First-principles data

Within hybrid DFT (HSE06), UB2O6 in C2, no. 5 is found to have a computed direct band gap of 4.77 eV. Within DFT (r2SCAN), Se6Br2 in C2, no. 5 is found to have a computed direct band gap of 1.81 eV.